wurtzite gallium mononitride (space group P6_3mc), Li–H complex (Li_Ga–H_i), charge +1, spin 1, about Cs symmetry, nucleus: Li with 4 N at 1.91 to 2.25 Å, 1 H at 2.01 Å and 3 Ga at 2.55 to 2.59 Å, part of the defect, 2.05 Å from the atom with the most spin by DD-PBE0 on HSE06 geometries => isotropic hyperfine constant a(⁷Li) 4.35 MHz, axial component b of the ⁷Li hyperfine tensor (A∥ = A_iso + 2b) 2.06 MHz, quadrupole coupling constant χ(⁷Li) 0.24 MHz, ∫(ρ↑ − ρ↓) dV over the atom's Voronoi cell 0.066 electrons